- Si→Ti substitution at the coincident-site-lattice interface of C54 TiSi2(001) and TiN(111) with N termination, substituting on the most compressed Si site, one antisite atom per 1.38 nm², matched at 7:19 surface cells, rotated by 4.2°, TiN strained by -3.1% and -3.6%, with a the shortest axis and c the longest: DFT (r2SCAN) (remark: not checked against measurements; an idealized interface, with no sites tried inside the TiN) E_seg relative to a substitutional site in bulk TiSi2 (negative if bound) -2.86 eV
- TiSi2 (Strukturbericht C54), (131) twin boundary, Mo on Ti site, one solute per 0.73 nm² of boundary, lattice parameters ordered a < b < c: RPBE (remark: not checked against measurements) solute binding energy at the most stable site relative to a substitutional site in bulk TiSi2, negative if bound 0.07 eV